Simulation summary

## ZnWN2 (space group P63mc, no. 186), at T = 600 K
r²SCAN results
median free path (heat carriers): 18 nm
median speed (heat carriers): 3.3 km/s
median lifetime (heat carriers): 4.8 ps

## Cs2Hg3Ge2S8 (space group P-1, no. 2), at T = 300 K
r2SCAN+rVV10 results
median free path (heat carriers): 12 nm
median speed (heat carriers): 1.3 km/s
median lifetime (heat carriers): 9.0 ps

## Mg3TeSe2 (space group Cc, no. 9), at T = 300 K
r2SCAN+rVV10 results
median free path (heat carriers): 110 nm
median speed (heat carriers): 2.2 km/s
median lifetime (heat carriers): 47 ps

## tusionite (MnSn(BO3)2), at T = 300 K
r2SCAN+U results
median free path (heat carriers): 50 nm
median speed (heat carriers): 3.6 km/s
median lifetime (heat carriers): 11 ps

## BeSiAsP (space group Cc, no. 9), at T = 300 K
r²SCAN results
median free path (heat carriers): 560 nm
median speed (heat carriers): 3.8 km/s
median lifetime (heat carriers): 130 ps

## BiFeIn2O6 (space group R3, no. 146), at T = 600 K
r2SCAN+U results
median free path (heat carriers): 26 nm
median speed (heat carriers): 2.6 km/s
median lifetime (heat carriers): 7.1 ps

## MgScO(BO3) (space group Pnma), at 300 K
r²SCAN results
median free path (heat carriers): 23 nm
median speed (heat carriers): 4.0 km/s
median lifetime (heat carriers): 4.7 ps

## TaNSe (space group R-3m, no. 166), at T = 600 K
r2SCAN+rVV10 results
median free path (heat carriers): 30 nm
median speed (heat carriers): 2.5 km/s
median lifetime (heat carriers): 10 ps

## Ba3Mg2Sb4 (space group C2/m, no. 12), at T = 600 K
r2SCAN+rVV10 results
median free path (heat carriers): 9.3 nm
median speed (heat carriers): 1.7 km/s
median lifetime (heat carriers): 5.7 ps

## CuSeO4 (copper selenate) (space group Pnma, no. 62), at T = 300 K
r²SCAN results
median free path (heat carriers): 11 nm
median speed (heat carriers): 2.4 km/s
median lifetime (heat carriers): 4.6 ps

## L10 FeNi, at T = 600 K
r²SCAN results
median free path (heat carriers): 9.3 nm
median speed (heat carriers): 2.8 km/s
median lifetime (heat carriers): 3.0 ps

## NiMn2Ti3(PO4)6 (space group R3, no. 146), at T = 300 K
r2SCAN+U results
median free path (heat carriers): 36 nm
median speed (heat carriers): 3.8 km/s
median lifetime (heat carriers): 7.4 ps

## MoO2F2 (molybdenum difluoride dioxide) (space group Cmcm, no. 63), at T = 600 K
r2SCAN+rVV10 results
median free path (heat carriers): 2.2 nm
median speed (heat carriers): 2.7 km/s
median lifetime (heat carriers): 0.61 ps

## InSnTe (space group R-3m, no. 166), at T = 600 K
r2SCAN+rVV10 results
median free path (heat carriers): 35 nm
median speed (heat carriers): 1.5 km/s
median lifetime (heat carriers): 23 ps

## Y4GeTe4 (space group C2/m, no. 12), at T = 300 K
r2SCAN+rVV10 results
median free path (heat carriers): 46 nm
median speed (heat carriers): 1.9 km/s
median lifetime (heat carriers): 22 ps

## NbFeRuAl (space group F-43m, no. 216), at T = 300 K
r²SCAN results
median free path (heat carriers): 79 nm
median speed (heat carriers): 3.6 km/s
median lifetime (heat carriers): 18 ps

## ZnNi3O7 (space group R-3, no. 148), at T = 600 K
r2SCAN+U results
median free path (heat carriers): 58 nm
median speed (heat carriers): 4.0 km/s
median lifetime (heat carriers): 14 ps

## CuBe2GaSe4 (space group I-42m, no. 121), at T = 300 K
r²SCAN results
median free path (heat carriers): 180 nm
median speed (heat carriers): 2.5 km/s
median lifetime (heat carriers): 62 ps

## κ-Ga2O3 (space group Pna21), at 300 K
r²SCAN results
median free path (heat carriers): 26 nm
median speed (heat carriers): 3.2 km/s
median lifetime (heat carriers): 7.0 ps

## RhPS (space group P213), at 600 K
r²SCAN results
median free path (heat carriers): 87 nm
median speed (heat carriers): 3.9 km/s
median lifetime (heat carriers): 17 ps

## Sr3SmRhO6 (space group R-3c, no. 167), at T = 600 K
r²SCAN results
median free path (heat carriers): 12 nm
median speed (heat carriers): 2.9 km/s
median lifetime (heat carriers): 3.5 ps

## Ag2FeSiS4 (space group Pc), at 300 K
r²SCAN results
median free path (heat carriers): 25 nm
median speed (heat carriers): 1.7 km/s
median lifetime (heat carriers): 15 ps

## Ca5Ga6O14 (space group Cmc21, no. 36), at T = 600 K
r²SCAN results
median free path (heat carriers): 12 nm
median speed (heat carriers): 3.0 km/s
median lifetime (heat carriers): 3.0 ps

## sternbergite (AgFe2S3) (space group Cmce, no. 64), at T = 300 K
r²SCAN results
median free path (heat carriers): 32 nm
median speed (heat carriers): 1.7 km/s
median lifetime (heat carriers): 20 ps

## Ga4Al2O9 (space group P-3c1), at 300 K
r²SCAN results
median free path (heat carriers): 89 nm
median speed (heat carriers): 4.6 km/s
median lifetime (heat carriers): 17 ps

## WMoS4 (space group P-3m1), at 300 K
r2SCAN+rVV10 results
median free path (heat carriers): 300 nm
median speed (heat carriers): 3.2 km/s
median lifetime (heat carriers): 62 ps

## NaDyPd6O8 (space group Pm-3, no. 200), at T = 600 K
r²SCAN results
median free path (heat carriers): 30 nm
median speed (heat carriers): 2.7 km/s
median lifetime (heat carriers): 11 ps

## 6R-lead iodide, at T = 300 K
r2SCAN+rVV10 results
median free path (heat carriers): 14 nm
median speed (heat carriers): 1.0 km/s
median lifetime (heat carriers): 12 ps

## MgAs2O4 (space group P42/mbc, no. 135), at T = 300 K
r²SCAN results
median free path (heat carriers): 52 nm
median speed (heat carriers): 3.0 km/s
median lifetime (heat carriers): 17 ps

## Gd3SbO3 (space group C2/m, no. 12), at T = 300 K
r²SCAN results
median free path (heat carriers): 22 nm
median speed (heat carriers): 2.1 km/s
median lifetime (heat carriers): 10 ps

## NaInS2 (space group R-3m), at 300 K
r²SCAN results
median free path (heat carriers): 12 nm
median speed (heat carriers): 2.5 km/s
median lifetime (heat carriers): 4.7 ps

## half-Heusler ZrCoSb (space group F-43m), at 600 K
r²SCAN results
median free path (heat carriers): 20 nm
median speed (heat carriers): 2.9 km/s
median lifetime (heat carriers): 6.9 ps